Calculated properties

With PBE0-D3(BJ)//ωB97X-D3(BJ), we obtain for electron-impact cracking of GaI2 gas to GaI⁺ + I + 2e⁻ (remark: not checked against measurements) a thermochemical reaction threshold ΔE(0 K) of 10.22 eV.

Calculations on the gas-phase DEA reaction MoI3 + e⁻ → MoI2 + I⁻ with ωB97M-V//ωB97X-D3(BJ) (remark: not checked against measurements) yield a thermochemical reaction threshold ΔE(0 K) of -0.53 eV.

With B2GP-PLYP-D3(BJ)//ωB97X-D3(BJ), we obtain for the gas-phase dissociative ionization e⁻ + Ru(EtCp)Et(CO)2 → RuEt(CO)2 + EtCp⁺ + 2 e⁻ (remark: not checked against measurements; a ground state's spin is unsure) a thermochemical reaction threshold ΔE(0 K) of 11.97 eV.

Calculations on the gas-phase dissociative electron attachment e⁻ + GeH2Me → GeH2⁻ + CH3 with r²SCAN-D4//ωB97X-D3(BJ) (remark: not checked against measurements) yield a thermochemical reaction threshold ΔE(0 K) of 0.89 eV.

With PBE0-D3(BJ)//ωB97X-D3(BJ), we obtain for dissociative electron attachment to gas-phase CF3Br yielding CF2Br⁻ + F (remark: not checked against measurements) a thermochemical reaction threshold ΔE(0 K) of 3.00 eV.

With ωB97M-V//ωB97X-D3(BJ), we obtain for the gas-phase dissociative ionization e⁻ + Nb(NEt2) → Nb⁺ + NEt2 + 2 e⁻ (remark: not checked against measurements; unsure, as CCSD(T) disagrees; an atom's spin-orbit lowering may be too small) a thermochemical reaction threshold ΔE(0 K) of 9.87 eV.

Calculations on the gas-phase ion-pair formation e⁻ + Nb(NMe2) → Nb⁺ + NMe2⁻ + e⁻ with ωB97M-V//ωB97X-D3(BJ) (remark: not checked against measurements; unsure, as CCSD(T) disagrees; an atom's spin-orbit lowering may be too small) yield a thermochemical reaction threshold ΔE(0 K) of 9.47 eV.

Calculations on the electron-induced loss of a singly charged oxygen cation from gas-phase WOS2 leaving neutral WS2 and 2 free electrons with CCSD(T)//ωB97X-D3(BJ) (remark: not checked against measurements; some of this molecule's thresholds have a large triples correction; a ground state's spin is unsure) yield a thermochemical reaction threshold ΔE(0 K) of 20.09 eV.

With B2GP-PLYP-D3(BJ)//ωB97X-D3(BJ), we obtain for the gas-phase dissociative ionization e⁻ + BMe2(OSiMe3) → BMe2 + OSiMe3⁺ (rearranged) + 2 e⁻ (remark: not checked against measurements) a thermochemical reaction threshold ΔE(0 K) of 12.34 eV.

With PBE0-D3(BJ)//ωB97X-D3(BJ), we obtain for the gas-phase dissociative ionization e⁻ + MoEtCl → MoEt⁺ (rearranged) + Cl + 2 e⁻ (remark: not checked against measurements) a thermochemical reaction threshold ΔE(0 K) of 11.03 eV.

With B2GP-PLYP-D3(BJ)//ωB97X-D3(BJ), we obtain for dissociative electron capture by gaseous Os(OH)4 to form the Os(OH)3⁻ anion and neutral OH (remark: not checked against measurements; a ground state's spin is unsure) a thermochemical reaction threshold ΔE(0 K) of 1.84 eV.

With ωB97M-V//ωB97X-D3(BJ), we obtain for PF3⁻ formation via the gas-phase ion-pair process Au(PF3) + e → PF3⁻ + Au⁺ + e (remark: not checked against measurements; unsure, as CCSD(T) disagrees) a thermochemical reaction threshold ΔE(0 K) of 9.89 eV.

Calculations on the gas-phase DEA reaction CF2Br2 + e⁻ → CF2Br + Br⁻ with PBE0-D3(BJ)//ωB97X-D3(BJ) (remark: not checked against measurements) yield a thermochemical reaction threshold ΔE(0 K) of -0.60 eV.

Calculations on the electron-induced loss of a singly charged fluorine cation from gas-phase TiF4(NH3) leaving neutral TiF3(NH3) and 2 free electrons with PBE0-D3(BJ)//ωB97X-D3(BJ) (remark: not checked against measurements) yield a thermochemical reaction threshold ΔE(0 K) of 22.77 eV.

Calculations on the electron-induced loss of a singly charged oxygen cation from gas-phase SiH3OO leaving neutral SiH3O and 2 free electrons (parent molecule: silylperoxyl radical) with ωB97M-V//ωB97X-D3(BJ) (remark: not checked against measurements; unsure, as CCSD(T) disagrees) yield a thermochemical reaction threshold ΔE(0 K) of 16.48 eV.

With B2GP-PLYP-D3(BJ)//ωB97X-D3(BJ), we obtain for NH2⁻ formation by electron impact on gas-phase N2H4 (ion-pair channel, with NH2⁺ as co-product) (parent molecule: hydrazine) (remark: not checked against measurements) a thermochemical reaction threshold ΔE(0 K) of 13.06 eV.